Calculated properties

1. Sb1 Sc5 Se4 (space group Immm, orthorhombic), (010) facet, t_film = 9.7 Å: hybrid DFT (HSE06) work function 3.15 eV